Simulation summary

PBEsol ΔSCF on r2SCAN+rVV10 geometries run on AlN(0001) with three OH and one H2O per four outermost Al atoms, one on each, surface Al atom (bonded to 3 N, and to O of the adsorbate; 1.8 Å below the adsorbate-free surface's top heavy atom) beside reacted acetic acid (split into C2H3O2 (on Al) and H (on O)), coverage 1.00 per nm² (remark: its lab check passed, but had no case like this; the slab has an unscreened polarization field; the surface is metastable, as it has a lower form; the slab's own field lowers the top's lines by roughly 0.55 eV against the substrate's; other products may be lower) finished: Al 2p3/2 binding energy shift relative to the substrate peak = 0.16 eV
r2SCAN+rVV10 run on near-interface V_O at Si(001)/SiO2, interface model 3, 5.7 Å into the amorphous SiO2 from interface 1, total charge 0, reaction: Si-Si + H2O → Si-OH + H-Si (remark: one path at one site in one model; not checked against measurements) finished: forward energy barrier = 1.35 eV, activation energy of the reverse reaction = 3.10 eV, ΔE_rxn = -1.75 eV
DFT (r2SCAN) run on amorphous indium zinc oxide with an atomic In:Zn ratio of 1:1, O atom (bonded to 4 In; 3.55 Å from the defect) at an O vacancy (charge 0; the missing O was bonded to 2 In and 2 Zn; nearest metals In at 1.7 Å, In at 2.0 Å, Zn at 2.1 Å, Zn at 2.5 Å and In at 3.6 Å) (remark: not checked against measurements; a learned potential made the glass; with the core hole its sign may differ) finished: O 1s XPS binding energy shift (initial-state approximation) referenced to the mean of all O sites in the defect-free film = 0.12 eV, defect-induced initial-state shift in the O 1s binding energy of the same atom = -0.39 eV
PBEsol on HSE06 geometries run on beta-gallium oxide in C2/m, No. 12, complex of a Zn dopant on a Ga site and an Al dopant on a Ga site (ZnGa–AlGa), charge 0, spin 1/2, on the Ga site with 4 O at a mean 1.84 Å and the Ga site with 6 O at a mean 2.00 Å, about C1 symmetry, nucleus: Ga with 4 O at 1.83 to 1.87 Å, 3.26 Å from the atom with the most spin finished: ⁶⁹Ga quadrupolar coupling constant CQ = 18.5 MHz, atomic spin population (Voronoi partitioning) = -0.001 electrons
hybrid DFT (HSE06) run on gallium nitride, complex of a Li dopant on a Ga site and a Fe dopant on a Ga site (LiGa–FeGa), charge +1, spin 3, about Cs symmetry, nucleus: Ga with 4 N at 1.93 to 1.95 Å, 5.57 Å from the atom with the most spin, mean of 2 alike (remark: may be spin-contaminated; the isotropic part lacks core polarization) finished: smallest-magnitude principal value of the ⁶⁹Ga hyperfine tensor = -17.0 MHz, gallium-69 hyperfine parameter along the principal axis of second-strongest coupling = -17.9 MHz, largest-magnitude principal value of the ⁶⁹Ga hyperfine tensor = -18.0 MHz
ωB97M-V//ωB97X-D3(BJ) run on complex of Hf(CH3O)4 with atomic bromine that precedes the gas-phase abstraction yielding Hf(CH3O)3(HCHO) and HBr, doublet (remark: not checked against measurements) finished: H_rel (298 K, separated reactants as zero) = -24.0 kJ mol⁻¹
RPBE run on threefold-coordinated Si atom with one dangling bond and three O neighbours, near the interface between SiO2 and Si0.5Ge0.5(001) strained to the Si lattice, 3.6 Å into the amorphous SiO2 from interface 2, total charge 0, reaction: Si-H + H′2 → Si-H′ + HH′ (remark: one path at one site in one model; an end point may not be fully relaxed; the path dips below its end; the same calculation in HSE06 missed its lab check) finished: ΔE of the final state (reference: passivated site alone at q = 0 and free H2) = 0.30 eV
RPBE run on interstitial B at the coincidence interface of tetragonal MoSi2(110) with TiN(001), one solute atom per 1.06 nm², matched at 6:12 surface cells, rotated by 1.7°, TiN strained by 2.7% and -3.8% (remark: not checked against measurements; an idealized interface, with no sites tried inside the TiN) finished: segregation energy at the most stable site, relative to an interstitial site in bulk MoSi2 (negative = favourable) = -2.47 eV
HSE06-D3(BJ)//r2SCAN+rVV10 run on bare amorphous InGaZnO4, etch step (*Br)(*OH)GaBr2 → the surface without it + GaBr3(g) (GaBr3 leaving; once the site has reacted with 3 HBr), at the Ga that starts bonded to O at 1.93, Br at 2.28, Br at 2.28 and Br at 2.39 Å, whose 1.93 Å bond breaks, 1.16 nm² cell (remark: it's only for a move to another site; one patch of a glass that a learned potential made; the saddle may be that of another motion) finished: calculated energy gap Eg of the thin slab with its surface states at the transition state = 2.96 eV
r2SCAN+rVV10 run on adsorbate-free W(110), surface W atom (bonded to 10 W, and to 2 C and Co of the adsorbate; 0.1 Å below the adsorbate-free surface's top heavy atom) beside intact adsorbed CoCp(CO)2, coverage 0.88 per nm² (remark: at best metastable, as a reacted form is lower) finished: minimum W–W bond length = 2.65 Å, longest W–W bond = 3.21 Å, tungsten–carbon bond distance to the adsorbate = 2.10 Å, tungsten–cobalt bond distance to the adsorbate = 2.60 Å
G0W0@ωB97X-D3(BJ)//ωB97X-D3(BJ) run on gaseous MoCl5(NCO), name: pentachloro(isocyanato)molybdenum (remark: not checked against measurements) finished: negative of the energy of occupied level 7 relative to vacuum, counted from the highest, degenerate levels grouped = 13.2 eV, negative of the energy of occupied level 8 relative to vacuum, counted from the highest, degenerate levels grouped = 13.7 eV, negative of the energy of occupied level 9 relative to vacuum, counted from the highest, degenerate levels grouped = 14.2 eV, negative of the energy of occupied level 10 relative to vacuum, counted from the highest, degenerate levels grouped = 14.2 eV, negative of the energy of occupied level 11 relative to vacuum, counted from the highest, degenerate levels grouped = 14.8 eV, negative of the energy of occupied level 12 relative to vacuum, counted from the highest, degenerate levels grouped = 15.0 eV
DFT (r2SCAN) run on Zn2SnO4 in P4122, Si on Sn's site finished: Q_Bader(Si), q = 0 = 3.29 e
HSE06 on r2SCAN geometries run on amorphous oxide with a metal composition of In:Ga:Zn = 2:1:1, O atom (bonded to 4 In; 3.34 Å from the defect) at an O vacancy holding one H (charge -1; as H on metal; the missing O was bonded to 1 In, 1 Ga and 1 Zn; nearest metals Zn at 1.5 Å, Ga at 1.8 Å, In at 2.0 Å, Ga at 2.7 Å and Zn at 3.5 Å) (remark: such values missed their lab check; a learned potential made the glass; the structure isn't a minimum in HSE06; it may ionize in a larger cell; metals trap two of the electrons, and in HSE06 such forms are almost never as stable as charge +1) finished: oxygen-17 quadrupolar coupling C_Q = -1.08 MHz
r2SCAN with half a core hole run on amorphous indium zinc oxide with an atomic In:Zn ratio of 2:1, O atom (neighbours Zn at 1.89 Å (which has 4 O), In at 2.16 Å (6 O), In at 2.21 Å (6 O)), defect-free, quenched sample 6, 1 eV broadening, energy scale calibrated to ZnO's measured peak (remark: such values missed their lab check; a learned potential made the glass) finished: oxygen K-edge XAS onset (0.25 Mb cross-section threshold) = 530.76 eV, intensity-weighted mean energy of the O K-edge absorption (528–548 eV) = 538.43 eV, photon energy of the 1st of 3 absorption maxima at the oxygen K edge = 533.0 eV, absorption peak position E_peak at the O K edge (peak 2 of 3) = 536.8 eV, oxygen K-edge NEXAFS peak position (3rd peak out of 3) = 541.3 eV
r2SCAN on r2SCAN+rVV10 geometries run on adsorbate-free Al(111), surface Al atom (bonded to 9 Al, and to Ni of the adsorbate; 0.1 Å above the adsorbate-free surface's top heavy atom; one of 3 alike) beside the adsorbed product of the step Ni(CO)4 → Ni(CO)3* + CO*, coverage 0.91 per nm² (remark: the product may have lower forms) finished: Bader atomic charge q(Al) in the electronic ground state = 0.33 e, Bader atomic charge q(Al) in the core-hole final state, hole charge counted = -1.14 e
PBEsol on HSE06 geometries run on alpha-Al2O3 in R-3c, Ca on Al's site, charge 0, spin 1/2, about C1 symmetry, nucleus: Al with 6 O at 1.84 to 2.00 Å, 1.87 Å from the atom with the most spin finished: atomic spin population (Voronoi partitioning) = -0.001 electrons
DFT (PBEsol) run on (0001) surface of β-Si3N4 bearing 6.0 NH2 and 6.0 NH per square nanometer, band of the symmetric N-H stretch of weakly hydrogen-bonded NH2 bonded to Si (2 modes per cell) at the reacting site after the step N-MoF5* + NH3 → N-MoF4(NH2)* + HF (earlier: MoF6 binds at N-H and loses F as HF; one surface proton had also moved), 1.5 nm² cell (remark: the product may have lower forms) finished: average interatomic distance in the bonds that stretch = 1.022 Å
RPBE ΔSCF on r2SCAN+rVV10 geometries run on adsorbate-free Ni(111), O atom (in ClMoO2; bonded to Mo, and to Ni of the surface) of reacted MoO2Cl2 (split into ClMoO2 (on Ni) and Cl (on Ni)), coverage 1.20 per nm² (remark: its lab check passed, but had no case like this; other products may be lower) finished: O 1s BE (vs. EF, one-point calibration to experiment) = 530.07 eV
rev-vdW-DF2 run on gaseous Ca(C5Me5)2(C4H10O) (C4H10O has SMILES CCOCC), from the crystal with space group P212121, 4 formula units per primitive cell, hypothetical packing copied from the Sr analogue, an ordered model of a disordered crystal finished: electric dipole moment = 4.92 D, ⟨Ca–O⟩ = 2.470 Å, ⟨Ca–C⟩ = 2.671 Å
rev-vdW-DF2 run on AlH2(CH3O) adsorbed on Al-terminated D023-ZrAl3(110) finished: intra-adsorbate C–O bond length = 1.44 Å, d_max(Al-H) within the adsorbate = 1.84 Å
hybrid DFT (HSE06) run on HfO2 in Pca21, Ti on Hf's site, charge +2, spin 1, about C1 symmetry, nucleus: Ti with 7 O at 1.91 to 2.25 Å, part of the defect, 2.25 Å from the atom with the most spin (remark: transition-metal guests' couplings missed their lab check; a lower, rearranged state exists; much of the isotropic part may be the PAW potential's error; the electron may be partly the host's own; the orbital term is left out, and may be large) finished: smallest-magnitude principal value of the ⁴⁷Ti hyperfine tensor = 3.17 MHz, ⁴⁷Ti hyperfine matrix eigenvalue with the second-largest absolute value = 3.34 MHz, ⁴⁷Ti hyperfine matrix eigenvalue with the largest absolute value = 3.59 MHz, core-polarization contribution to the ⁴⁷Ti isotropic hyperfine coupling = -1.51 MHz
DFT (r2SCAN) run on (111) lithium fluoride surface in Fm-3m, No. 225, 16.1 Å slab, with a stepped cut in a cell of 5.64 × 5.64 Å at 60°, on one of the slab's two faces, for the F atom 2.20 Å below the outermost atom (remark: a lower structure may be missing; may depend on the slab's thickness) finished: q_Bader = -0.91 e, d_min(F-Li) = 1.887 Å
B2GP-PLYP-D3(BJ)//ωB97X-D3(BJ) run on gas-phase dissociative ionization e⁻ + Te(NHMe)(NEtMe) → Te(NHMe) + NEtMe⁺ (rearranged) + 2 e⁻ (remark: not checked against measurements) finished: minimum energy thermochemically required for the reaction at 0 K = 6.96 eV
RPBE ΔSCF on r2SCAN+rVV10 geometries run on (111)-oriented TiN with O on every N site of the next growth layer and H attached to one of every three such O atoms, surface O atom (bonded to 3 Ti; accepting an H bond from N; 0.1 Å below the adsorbate-free surface's top heavy atom; one of 3 alike) beside reacted Hf(NMe2)4 (turned into C8H27HfN4 (with H3 from the slab, on O)), coverage 0.62 per nm² (remark: its lab check passed, but had no case like this; an idealized termination; other products may be lower; the hole is probably overscreened in this small cell) finished: O 1s BE (vs. EF, one-point calibration to experiment) = 530.41 eV
r2SCAN+rVV10 run on clean InP(001)-2×4 with mixed dimers, reaction As(CH3)3(g) → As(CH3)2* + CH3* (dissociative adsorption; As(CH3)2 goes to the P atom and CH3 to the In atom) at the two atoms of one dimer (bare In and bare P), 2.77 nm² cell (remark: charges from the smooth valence density) finished: Σq_Bader over the gas-derived atoms at the TS = -0.08 e, combined Bader charge of the gas-phase-derived atoms in the adsorbed product state = -0.29 e
G0W0@ωB97X-D3(BJ)//ωB97X-D3(BJ) run on gaseous WCl5(OH2), name: aquapentachlorotungsten (remark: not checked against measurements) finished: negative of the energy of occupied level 1 relative to vacuum, counted from the highest, degenerate levels grouped = 8.5 eV, negative of the energy of occupied level 2 relative to vacuum, counted from the highest, degenerate levels grouped = 10.8 eV, negative of the energy of occupied level 3 relative to vacuum, counted from the highest, degenerate levels grouped = 11.1 eV, negative of the energy of occupied level 4 relative to vacuum, counted from the highest, degenerate levels grouped = 11.4 eV, negative of the energy of occupied level 5 relative to vacuum, counted from the highest, degenerate levels grouped = 11.6 eV, negative of the energy of occupied level 6 relative to vacuum, counted from the highest, degenerate levels grouped = 12.2 eV
HSE06 + one-dimensional multiphonon theory run on gallium arsenide, C in an interstitial position (C_{i}), net spin 1 μB at charge +1 and 2 μB at charge 0, in a metastable form at charge +1 (remark: the spin is unsure; such values missed their lab check badly, and real capture can be far faster) finished: hole-capture cross section of the 0 charge state at 300 K, direct multiphonon process = 7.8e-15 cm², hole-capture cross section of the 0 charge state at 150 K, direct multiphonon process = 9e-15 cm², hole-capture cross section of the 0 charge state at 450 K, direct multiphonon process = 6.6e-15 cm², hole capture coefficient Cp at 300 K by direct multiphonon capture, initial charge state 0 = 1.2e-07 cm³/s, thermal activation energy of σp near 300 K, hole capture by the defect in charge state 0 = -0.01 eV
r2SCAN+rVV10 run on one Zr atom on free-standing monolayer 1H-MoS2 with O in place of both S atoms of one column, at the transition state for passing through finished: distance from the sheet's mid-plane = 0.62 Å, electrons lost by Zr according to Bader charge analysis = 1.96 e, m_Hirshfeld(Zr) = 0.00 μB, total spin moment of the cell = 0.0 μB, shortest Zr–O interatomic distance = 1.97 Å, shortest Zr–Mo interatomic distance = 2.56 Å
hybrid DFT (HSE06) run on monoclinic ZrO2 in P21/c, Sr on Zr's site next to Ta on Zr's site, charge 0, spin 1/2, about C1 symmetry, nucleus: O with 2 Zr at 2.04 to 2.10 Å, 1 O at 2.09 Å and 1 Sr at 2.38 Å, with the most spin (remark: this charge is never the stable one) finished: ¹⁷O principal hyperfine coupling constant (smallest in magnitude) = 31.4 MHz, ¹⁷O principal hyperfine coupling constant (middle by magnitude) = 33.1 MHz, ¹⁷O principal hyperfine coupling constant (largest in magnitude) = -232 MHz, A_iso^core(¹⁷O) = 76.2 MHz
PBEsol on r2SCAN geometries run on TiN(111)/m-HfO2(001)/TiN(111) stack, O vacancy (0.9 Å outside the electrode's outer plane; nearest its centre are Hf at 1.8 Å, Ti at 1.9 Å and Ti at 2.0 Å) in a stack (remark: atoms' shifts narrowly missed their lab check; one small model of the interface) finished: change in initial-state Ti 2p binding energy caused by the defect at one atom 3.4 Å from its centre = 0.05 eV, change in initial-state Hf 4f binding energy caused by the defect at one atom 3.5 Å from its centre = -0.14 eV, change in initial-state O 1s binding energy caused by the defect at one atom 3.6 Å from its centre = 0.07 eV, change in initial-state Ti 2p binding energy caused by the defect at one atom 3.6 Å from its centre = -0.02 eV
HSEsol run on cubic boron arsenide, complex of an As antisite on the B site and an As antisite on the B site (AsB–AsB), in its lowest form at each charge (remark: not checked against measurements) finished: relaxation volume ΔV_rel of the 0 charge state = 32.1 Å3, minimum dE_f/dε over defect orientations for biaxial tensile strain in the (001) plane, charge state 0 = -512 meV/%, upper bound over defect orientations of the formation energy change per unit tensile biaxial strain in the (001) plane, defect charge 0 = -340 meV/%, minimum ∂E_form/∂ε over orientations, uniaxial tension along [110] with lateral relaxation, charge state 0 = -253 meV/%, highest slope of formation energy vs. tensile strain among defect orientations, uniaxial stress along [110], charge 0 = -117 meV/%
ωB97X-D3(BJ) run on bimolecular gas-phase exchange SnCl2 + SiF4 → SnClF + SiClF3 finished: length of the reacting Sn–Cl bond in the first reactant = 2.35 Å, MBO of the reacting Sn–Cl bond in reactant 1 = 1.01, Hirshfeld charge of Sn in the first reactant = 0.49 e, separation between the Si and F atoms of the second reactant's reacting bond = 1.57 Å, Mayer's bond order for the reacting silicon-fluorine bond in the second-listed reactant = 1.20, Si Hirshfeld charge (reactant 2) = 0.69 e